Relaxed structures from a DFT study of Ga on Si's site at the Frank partial of vacancy type in Si (Fd-3m)

They can include metastable forms and reference structures, such as a clean host or a free molecule. Learned potentials proposed many of the starting structures, and made any amorphous part.

The defect in the dipole's cell (GaSi615, charge +1), relaxed in r2SCAN:
616
Lattice="21.269 -20.057 -2.2998 19.0102 20.057 1.6686 0 0 15.3992" pbc="T T T"
Si 31.858 -7.055 -0.554
Si 34.037 -6.057 -0.58
Si 34.045 -3.666 -0.6
Si 29.58 -3.168 -0.583
Si 36.277 -2.792 -0.612
Si 22.997 -13.387 -0.36
Si 23.027 -11.036 -0.366
Si 29.714 -10.597 -0.447
Si 25.256 -10.166 -0.395
Si 25.286 -7.809 -0.395
Si 20.743 -7.297 -0.36
Si 27.475 -6.81 -0.433
Si 20.737 -4.99 -0.357
Si 27.5 -4.438 -0.415
Si 22.941 -4.214 -0.367
Si 18.603 -1.136 -0.375
Si 18.435 -17.276 -0.334
Si 20.71 -16.524 -0.343
Si 20.741 -14.174 -0.339
Si 16.187 -13.32 -0.3
Si 16.201 -10.957 -0.293
Si 18.484 -10.34 -0.329
Si 18.501 -8.021 -0.338
Si 14.022 -6.879 -0.294
Si 14.038 -4.545 -0.332
Si 16.345 -4.17 -0.348
Si 22.791 -1.933 -0.315
Si 24.91 -1.107 -0.253
Si 11.763 -9.709 -0.193
Si 11.73 -7.321 -0.162
Si 24.893 1.157 -0.155
Si 7.358 -6.049 -0.083
Si 7.391 -3.632 -0.042
Si 9.661 -2.885 -0.047
Si 2.815 -0.381 0.044
Si 27.186 1.388 0.034
Si 7.311 0.441 0.129
Si 9.549 -0.347 0.242
Si 30.737 0.365 1.098
Si 32.975 -0.437 1.226
Si 30.738 -3.906 1.337
Si 32.914 -2.874 1.321
Si 13.181 -1.366 1.271
Si 39.7 -0.38 1.312
Si 37.452 0.396 1.293
Si 30.724 -6.332 1.378
Si 15.46 -1.138 1.427
Si 30.62 2.922 1.361
Si 32.891 3.658 1.37
Si 32.922 6.08 1.409
Si 26.37 -13.258 1.537
Si 26.398 -10.883 1.525
Si 28.578 -9.884 1.485
Si 28.615 -7.496 1.481
Si 24.125 -7.141 1.537
Si 26.314 -3.861 1.533
Si 15.438 1.128 1.525
Si 28.555 7.37 1.49
Si 28.522 9.754 1.521
Si 21.859 -17.287 1.58
Si 24.118 -16.49 1.571
Si 17.319 -14.123 1.617
Si 24.141 -14.127 1.562
Si 19.596 -13.423 1.591
Si 19.624 -11.084 1.591
Si 21.878 -10.318 1.564
Si 15.111 -10.094 1.639
Si 21.898 -7.985 1.562
Si 15.109 -7.749 1.625
Si 17.4 -7.242 1.59
Si 17.422 -4.944 1.577
Si 24.126 -4.814 1.551
Si 19.643 -4.227 1.571
Si 12.967 -3.654 1.591
Si 19.626 -1.921 1.552
Si 21.774 -1.149 1.607
Si 17.546 1.952 1.598
Si 26.268 6.912 1.614
Si 21.801 10.362 1.65
Si 24.082 10.984 1.616
Si 24.094 13.345 1.626
Si 12.836 -10.643 1.713
Si 26.09 -1.569 1.69
Si 21.729 1.152 1.661
Si 17.362 4.23 1.675
Si 23.952 4.193 1.655
Si 12.776 4.42 1.737
Si 26.253 4.577 1.65
Si 19.562 5.009 1.665
Si 19.55 7.315 1.674
Si 14.993 7.807 1.713
Si 21.787 8.044 1.653
Si 15.024 10.166 1.717
Si 17.251 11.043 1.687
Si 17.279 13.395 1.686
Si 19.534 14.188 1.665
Si 19.561 16.538 1.673
Si 21.834 17.293 1.663
Si 8.414 -6.991 1.825
Si 10.659 -6.366 1.787
Si 10.662 -3.947 1.835
Si 23.878 1.92 1.754
Si 12.804 6.799 1.753
Si 10.564 10.597 1.768
Si 3.975 -3.55 1.913
Si 6.246 -2.8 1.9
Si 3.993 2.801 1.945
Si 10.694 3.147 1.931
Si 6.229 3.661 1.935
Si 6.24 6.054 1.909
Si 8.418 7.055 1.876
Si 6.195 -0.387 2.029
Si 27.699 0.143 2.033
Si 3.954 0.409 1.982
Si 10.568 0.681 2.223
Si 29.72 -0.676 2.966
Si 12.611 -0.117 3.14
Si 34.049 -3.657 3.249
Si 29.592 -3.145 3.248
Si 36.281 -2.79 3.237
Si 36.318 -0.396 3.208
Si 34.083 0.405 3.169
Si 31.864 -7.06 3.301
Si 34.039 -6.052 3.269
Si 34.03 2.821 3.281
Si 36.3 3.569 3.267
Si 29.623 3.978 3.335
Si 29.716 -10.599 3.404
Si 27.48 -6.797 3.416
Si 27.511 -4.419 3.432
Si 16.461 -1.901 3.37
Si 14.23 1.585 3.446
Si 29.624 6.4 3.385
Si 31.869 7.023 3.351
Si 18.436 -17.276 3.519
Si 20.71 -16.524 3.508
Si 20.74 -14.174 3.512
Si 22.997 -13.385 3.49
Si 23.028 -11.034 3.484
Si 18.481 -10.342 3.521
Si 25.257 -10.162 3.455
Si 18.498 -8.024 3.512
Si 25.29 -7.803 3.454
Si 20.737 -7.3 3.49
Si 20.73 -4.994 3.494
Si 14.038 -4.546 3.517
Si 16.344 -4.17 3.501
Si 22.931 -4.218 3.484
Si 22.763 -1.938 3.543
Si 18.607 -1.136 3.468
Si 18.558 1.164 3.521
Si 25.177 7.779 3.543
Si 25.173 10.123 3.533
Si 27.446 10.679 3.462
Si 16.185 -13.322 3.55
Si 16.199 -10.959 3.557
Si 14.02 -6.881 3.555
Si 24.869 -1.108 3.607
Si 20.703 1.938 3.577
Si 27.32 3.686 3.579
Si 13.978 3.87 3.637
Si 20.656 4.244 3.585
Si 16.167 4.821 3.611
Si 22.871 4.965 3.579
Si 16.162 7.148 3.63
Si 22.89 7.264 3.573
Si 18.387 7.997 3.604
Si 18.404 10.33 3.607
Si 13.883 10.882 3.649
Si 20.657 11.102 3.58
Si 13.909 13.258 3.641
Si 20.681 13.44 3.585
Si 16.135 14.135 3.615
Si 22.958 14.144 3.559
Si 16.154 16.499 3.611
Si 18.411 17.3 3.601
Si 11.761 -9.713 3.655
Si 11.73 -7.324 3.686
Si 24.84 1.158 3.716
Si 11.667 7.491 3.691
Si 11.703 9.882 3.687
Si 7.357 -6.048 3.765
Si 7.39 -3.631 3.807
Si 9.661 -2.885 3.803
Si 9.548 3.893 3.85
Si 9.56 6.323 3.8
Si 2.817 -0.381 3.897
Si 0.567 0.394 3.877
Si 27.115 1.396 3.895
Si 7.365 2.877 3.863
Si 7.311 0.441 3.98
Si 9.55 -0.348 4.092
Si 30.739 0.367 4.929
Si 13.187 -1.367 5.12
Si 32.969 -0.429 5.067
Si 37.448 0.397 5.146
Si 30.722 -6.324 5.224
Si 30.736 -3.892 5.178
Si 32.914 -2.868 5.169
Si 39.697 -0.38 5.164
Si 30.619 2.91 5.218
Si 32.888 3.657 5.222
Si 28.578 -9.881 5.334
Si 28.616 -7.491 5.328
Si 15.466 -1.138 5.277
Si 32.92 6.077 5.26
Si 28.554 7.356 5.335
Si 21.858 -17.287 5.431
Si 24.118 -16.49 5.421
Si 24.141 -14.127 5.412
Si 19.594 -13.424 5.441
Si 26.369 -13.257 5.387
Si 19.623 -11.085 5.441
Si 26.398 -10.881 5.374
Si 21.877 -10.318 5.413
Si 21.897 -7.986 5.411
Si 17.397 -7.244 5.439
Si 24.124 -7.141 5.385
Si 17.419 -4.946 5.427
Si 24.123 -4.814 5.399
Si 19.638 -4.228 5.421
Si 26.31 -3.861 5.377
Si 12.969 -3.654 5.44
Si 19.61 -1.923 5.405
Si 15.442 1.128 5.373
Si 17.552 1.95 5.445
Si 28.522 9.746 5.367
Si 17.316 -14.124 5.468
Si 15.109 -10.096 5.489
Si 15.107 -7.751 5.474
Si 26.07 -1.571 5.539
Si 21.751 -1.148 5.462
Si 21.696 1.153 5.519
Si 17.363 4.228 5.525
Si 23.946 4.194 5.506
Si 26.249 4.578 5.5
Si 19.562 5.007 5.514
Si 26.264 6.911 5.464
Si 19.55 7.314 5.523
Si 21.788 8.042 5.502
Si 21.8 10.361 5.499
Si 17.252 11.043 5.537
Si 24.081 10.984 5.466
Si 24.094 13.346 5.476
Si 17.28 13.395 5.537
Si 19.535 14.188 5.515
Si 19.561 16.538 5.523
Si 21.835 17.293 5.514
Si 12.835 -10.645 5.563
Si 10.659 -6.366 5.636
Si 23.834 1.924 5.615
Si 12.777 4.419 5.587
Si 12.805 6.797 5.603
Si 14.994 7.805 5.564
Si 15.025 10.165 5.568
Si 10.567 10.593 5.621
Si 8.413 -6.99 5.672
Si 10.663 -3.947 5.684
Si 8.419 7.054 5.727
Si 3.975 -3.55 5.763
Si 6.246 -2.8 5.75
Si 3.953 0.408 5.834
Si 3.993 2.801 5.796
Si 10.694 3.146 5.781
Si 6.229 3.66 5.785
Si 6.24 6.054 5.76
Si 6.194 -0.388 5.88
Si 27.679 0.135 5.871
Si 10.57 0.681 6.072
Si 29.713 -0.669 6.784
Si 12.614 -0.117 6.988
Si 34.066 0.405 7.025
Si 31.864 -7.061 7.144
Si 34.038 -6.05 7.117
Si 34.045 -3.654 7.098
Si 29.59 -3.139 7.091
Si 36.278 -2.789 7.087
Si 36.305 -0.395 7.061
Si 34.024 2.821 7.134
Si 36.296 3.568 7.118
Si 16.46 -1.9 7.224
Si 29.621 3.976 7.187
Si 29.622 6.398 7.234
Si 31.867 7.022 7.201
Si 22.996 -13.386 7.339
Si 23.028 -11.034 7.333
Si 29.716 -10.599 7.251
Si 25.257 -10.162 7.303
Si 25.29 -7.803 7.302
Si 20.736 -7.302 7.339
Si 27.479 -6.795 7.263
Si 20.728 -4.996 7.343
Si 27.51 -4.416 7.276
Si 22.927 -4.22 7.332
Si 18.604 -1.136 7.327
Si 14.234 1.584 7.295
Si 27.445 10.68 7.307
Si 18.43 -17.276 7.37
Si 20.707 -16.525 7.358
Si 20.739 -14.175 7.361
Si 16.182 -13.323 7.401
Si 16.198 -10.96 7.406
Si 18.48 -10.343 7.37
Si 18.496 -8.025 7.361
Si 14.021 -6.879 7.404
Si 14.038 -4.545 7.367
Si 16.344 -4.17 7.352
Si 22.745 -1.941 7.393
Si 18.548 1.164 7.378
Si 20.689 1.939 7.439
Si 27.317 3.684 7.426
Si 20.653 4.245 7.437
Si 22.869 4.967 7.431
Si 22.888 7.266 7.425
Si 25.176 7.78 7.393
Si 25.172 10.124 7.382
Si 20.657 11.101 7.43
Si 20.681 13.44 7.435
Si 22.958 14.144 7.41
Si 11.761 -9.71 7.504
Si 11.73 -7.322 7.536
Si 24.848 -1.111 7.45
Si 13.979 3.869 7.487
Si 16.168 4.82 7.461
Si 16.163 7.147 7.48
Si 11.669 7.488 7.54
Si 18.388 7.997 7.454
Si 11.706 9.877 7.538
Si 18.404 10.329 7.457
Si 13.884 10.883 7.498
Si 13.91 13.261 7.49
Si 16.135 14.136 7.465
Si 16.154 16.5 7.462
Si 18.411 17.3 7.452
Si 7.358 -6.05 7.615
Si 24.822 1.155 7.559
Si 7.391 -3.633 7.657
Si 9.662 -2.885 7.652
Si 2.813 -0.381 7.749
Si 0.56 0.394 7.73
Si 27.094 1.395 7.732
Si 7.366 2.876 7.713
Si 9.549 3.892 7.7
Si 9.561 6.322 7.65
Si 7.313 0.441 7.829
Si 9.551 -0.348 7.941
Si 30.69 0.361 8.769
Si 32.935 -0.431 8.923
Si 30.732 -3.902 9.018
Si 32.906 -2.869 9.019
Si 13.184 -1.366 8.971
Si 39.686 -0.381 9.018
Si 37.429 0.396 9.002
Si 30.723 -6.329 9.066
Si 15.462 -1.138 9.129
Si 30.608 2.913 9.075
Si 32.88 3.655 9.074
Si 32.917 6.076 9.111
Si 26.369 -13.258 9.236
Si 26.397 -10.882 9.223
Si 28.577 -9.883 9.181
Si 28.616 -7.495 9.174
Si 24.123 -7.143 9.233
Si 24.122 -4.816 9.246
Si 26.309 -3.863 9.222
Si 15.438 1.128 9.228
Si 28.551 7.371 9.178
Si 28.52 9.754 9.212
Si 21.858 -17.287 9.279
Si 24.118 -16.49 9.27
Si 17.314 -14.126 9.317
Si 24.141 -14.127 9.261
Si 19.593 -13.426 9.29
Si 19.622 -11.086 9.29
Si 21.877 -10.319 9.262
Si 15.112 -10.091 9.338
Si 21.897 -7.987 9.259
Si 15.109 -7.747 9.324
Si 17.4 -7.241 9.289
Si 17.421 -4.943 9.278
Si 19.641 -4.227 9.272
Si 12.968 -3.654 9.29
Si 19.616 -1.922 9.262
Si 21.761 -1.148 9.323
Si 17.546 1.951 9.302
Si 26.249 4.58 9.347
Si 26.265 6.914 9.312
Si 21.801 10.362 9.35
Si 24.082 10.984 9.316
Si 24.094 13.345 9.326
Si 12.838 -10.638 9.412
Si 26.055 -1.575 9.373
Si 21.701 1.153 9.373
Si 17.362 4.229 9.377
Si 23.947 4.195 9.356
Si 12.777 4.419 9.437
Si 19.561 5.008 9.366
Si 19.55 7.315 9.375
Si 14.994 7.805 9.413
Si 21.788 8.044 9.354
Si 15.025 10.165 9.417
Si 17.251 11.043 9.387
Si 17.279 13.396 9.387
Si 19.534 14.188 9.366
Si 19.56 16.538 9.374
Si 21.834 17.293 9.364
Si 8.414 -6.991 9.523
Si 10.659 -6.366 9.486
Si 10.663 -3.947 9.535
Si 23.841 1.924 9.47
Si 12.804 6.797 9.454
Si 10.567 10.593 9.466
Si 3.975 -3.55 9.613
Si 6.246 -2.801 9.6
Si 3.993 2.801 9.645
Si 10.694 3.146 9.631
Si 6.23 3.66 9.635
Si 6.241 6.054 9.609
Si 8.419 7.054 9.575
Si 6.196 -0.388 9.729
Si 27.664 0.127 9.692
Si 3.955 0.408 9.682
Si 10.568 0.681 9.922
Si 29.668 -0.697 10.624
Si 12.61 -0.118 10.839
Si 34.039 -3.658 10.947
Si 29.58 -3.149 10.923
Si 36.271 -2.789 10.938
Si 36.276 -0.397 10.918
Si 34.013 0.401 10.895
Si 31.857 -7.053 10.997
Si 34.034 -6.052 10.967
Si 34.01 2.822 10.991
Si 36.287 3.565 10.97
Si 29.621 4.02 11.035
Si 29.714 -10.597 11.101
Si 25.289 -7.807 11.15
Si 27.477 -6.804 11.109
Si 27.51 -4.429 11.119
Si 16.458 -1.9 11.075
Si 14.228 1.584 11.148
Si 29.618 6.425 11.076
Si 31.868 7.032 11.051
Si 18.432 -17.277 11.216
Si 20.708 -16.525 11.207
Si 20.739 -14.175 11.21
Si 22.996 -13.387 11.189
Si 16.19 -13.31 11.25
Si 23.027 -11.035 11.183
Si 18.486 -10.337 11.22
Si 25.256 -10.165 11.153
Si 18.501 -8.019 11.211
Si 20.742 -7.297 11.19
Si 20.734 -4.991 11.193
Si 14.038 -4.545 11.217
Si 16.345 -4.17 11.202
Si 22.937 -4.217 11.183
Si 22.771 -1.938 11.25
Si 18.602 -1.136 11.177
Si 18.553 1.164 11.232
Si 25.178 7.779 11.244
Si 25.173 10.123 11.233
Si 27.446 10.679 11.159
Si 16.205 -10.95 11.256
Si 14.022 -6.879 11.255
Si 24.884 -1.108 11.314
Si 20.696 1.939 11.293
Si 27.325 3.698 11.273
Si 13.978 3.869 11.338
Si 20.655 4.245 11.288
Si 16.166 4.821 11.312
Si 22.872 4.968 11.281
Si 16.162 7.148 11.33
Si 22.89 7.266 11.275
Si 18.387 7.997 11.305
Si 18.404 10.33 11.307
Si 13.882 10.884 11.347
Si 20.657 11.101 11.28
Si 13.907 13.261 11.339
Si 20.682 13.44 11.285
Si 16.132 14.137 11.316
Si 22.959 14.144 11.26
Si 16.15 16.501 11.312
Si 18.408 17.3 11.303
Si 11.763 -9.709 11.355
Si 11.73 -7.322 11.386
Si 24.849 1.159 11.41
Si 11.667 7.491 11.391
Si 11.703 9.882 11.388
Si 7.359 -6.05 11.465
Si 7.391 -3.633 11.507
Si 9.662 -2.885 11.502
Si 9.548 3.893 11.549
Si 9.561 6.323 11.5
Si 2.815 -0.382 11.596
Si 0.563 0.393 11.575
Si 27.128 1.403 11.573
Si 7.366 2.876 11.563
Si 7.312 0.441 11.679
Si 9.549 -0.348 11.791
Ga 30.617 0.456 12.58
Si 13.182 -1.367 12.821
Si 32.92 -0.467 12.817
Si 37.435 0.395 12.841
Si 30.712 -6.319 12.923
Si 30.719 -3.885 12.871
Si 32.909 -2.882 12.877
Si 39.691 -0.381 12.86
Si 30.599 2.983 12.925
Si 32.874 3.685 12.925
Si 28.576 -9.883 13.032
Si 28.611 -7.494 13.026
Si 15.461 -1.138 12.979
Si 32.929 6.094 12.961
Si 28.555 7.369 13.035
Si 21.859 -17.287 13.128
Si 24.118 -16.49 13.12
Si 24.141 -14.127 13.111
Si 19.595 -13.424 13.14
Si 26.369 -13.258 13.086
Si 19.624 -11.084 13.14
Si 26.397 -10.883 13.073
Si 21.879 -10.318 13.113
Si 21.9 -7.985 13.11
Si 17.402 -7.24 13.139
Si 24.129 -7.143 13.084
Si 17.422 -4.943 13.128
Si 24.129 -4.816 13.098
Si 19.643 -4.227 13.121
Si 26.325 -3.87 13.072
Si 12.968 -3.654 13.141
Si 19.619 -1.921 13.109
Si 15.437 1.128 13.077
Si 28.522 9.753 13.067
Si 17.317 -14.123 13.166
Si 15.114 -10.089 13.189
Si 15.11 -7.746 13.175
Si 26.124 -1.577 13.223
Si 21.765 -1.148 13.168
Si 21.717 1.153 13.223
Si 17.546 1.951 13.151
Si 17.362 4.23 13.226
Si 23.952 4.198 13.206
Si 26.255 4.578 13.2
Si 19.561 5.009 13.216
Si 26.268 6.913 13.165
Si 19.55 7.315 13.224
Si 21.788 8.043 13.203
Si 21.801 10.362 13.2
Si 17.251 11.043 13.237
Si 24.082 10.984 13.166
Si 24.094 13.345 13.176
Si 17.279 13.396 13.236
Si 19.534 14.188 13.215
Si 19.56 16.538 13.223
Si 21.834 17.292 13.214
Si 12.839 -10.636 13.264
Si 10.659 -6.366 13.337
Si 23.861 1.927 13.319
Si 12.776 4.42 13.287
Si 12.803 6.798 13.303
Si 14.993 7.807 13.263
Si 15.024 10.166 13.266
Si 10.564 10.597 13.319
Si 8.414 -6.991 13.374
Si 10.663 -3.947 13.385
Si 6.246 -2.801 13.449
Si 8.419 7.055 13.425
Si 3.975 -3.55 13.462
Si 27.765 0.134 13.537
Si 3.955 0.408 13.531
Si 3.993 2.801 13.495
Si 10.693 3.147 13.481
Si 6.23 3.661 13.484
Si 6.24 6.054 13.458
Si 6.195 -0.388 13.579
Si 10.567 0.682 13.772
Si 29.739 -0.744 14.591
Si 12.609 -0.117 14.689
Si 34.067 0.401 14.712
Si 36.31 -0.398 14.762
Si 34.021 2.822 14.822
Si 36.294 3.568 14.816
Si 16.459 -1.901 14.923
Si 29.626 4.021 14.888
Si 29.624 6.426 14.943
Si 31.873 7.034 14.902
Si 14.228 1.585 14.996
Si 27.447 10.679 15.011
Si 18.556 1.164 15.078
Si 20.7 1.939 15.137
Si 27.33 3.692 15.129
Si 20.657 4.245 15.136
Si 22.873 4.968 15.131
Si 22.89 7.266 15.125
Si 25.178 7.779 15.094
Si 25.174 10.123 15.083
Si 20.657 11.101 15.13
Si 20.682 13.44 15.134
Si 22.959 14.144 15.109
Si 13.977 3.87 15.187
Si 16.166 4.822 15.161
Si 16.161 7.149 15.179
Si 11.667 7.492 15.24
Si 18.387 7.998 15.154
Si 11.703 9.882 15.237
Si 18.404 10.33 15.156
Si 13.882 10.884 15.197
Si 13.907 13.261 15.188
Si 16.133 14.136 15.164
Si 16.15 16.5 15.16
Si 18.408 17.3 15.151
Si 9.56 6.324 15.35
Si 0.564 0.393 15.422
Si 7.365 2.877 15.412
Si 9.548 3.893 15.399
